Calculated properties

hexagonal MgAuGa (space group P-62m, No. 189), r2SCAN lattice parameters and atomic positions; r2SCAN + Boltzmann transport with a constant relaxation time (remark: this method missed its lab check on Hall coefficients for a constant mean free path; the mean Hall coefficient's sign depends on the scattering that is assumed); ordinary Hall coefficient R0 at 295 K in a weak field parallel to a (negative for electron-like carriers): 0.823 ×10⁻¹⁰ m³/C; RH (ordinary, B → 0, B ∥ c, T = 295 K, negative if electron-like): 3.31 ×10⁻¹⁰ m³/C; direction-averaged ordinary low-field Hall coefficient RH at 295 K (negative for electrons): 1.65 ×10⁻¹⁰ m³/C
amorphous In-Ga-Zn oxide (In:Ga:Zn = 1:4:1), Ga atom (bonded to 5 O; 3.03 Å from the defect) at interstitial H (charge +1; as a hydroxyl; nearest metals In at 2.4 Å, Ga at 2.5 Å, Ga at 2.6 Å, Ga at 2.8 Å and Ga at 3.0 Å); r²SCAN (remark: not checked against measurements; a learned potential made the glass; without the cell's charged background, about 0.2 eV higher per unit of positive charge; with the core hole its sign may differ); initial-state Ga 1s core-level shift (CLS) from the mean Ga binding energy in the defect-free film: -0.21 eV; initial-state Ga 1s core-level binding energy shift relative to the same atom in the defect-free structure: 0.13 eV
monoclinic HfO2 (space group P21/c), Nb on Hf's site next to a vacancy of Hf, in the lowest form on its migration path; HSE06 (remark: a rival form or path lies close; not checked against measurements); relaxation volume for q = -3, EF at the VBM: 4.1 Å^3; relaxation volume for q = -3, EF at the CBM: 3.9 Å^3
amorphous InGaZnO4 of low density (5.53 g/cm³), O atom (of a hydroxyl; neighbours Ga at 1.93 Å (which has 4 O), In at 2.22 Å (5 O); H at 0.974 Å; 0.97 Å from the defect) at interstitial H (charge -1; as a hydroxyl; nearest metals In at 2.6 Å, Ga at 2.6 Å, Ga at 3.1 Å, In at 3.3 Å and Ga at 3.4 Å); r²SCAN (remark: such values missed their lab check; a learned potential made the glass; metals trap two of the electrons, and in HSE06 such forms are almost never as stable as charge +1; the sign means little, as η is near 1); NQCC C_Q for ¹⁷O: 6.88 MHz; EFG asymmetry parameter η: 0.82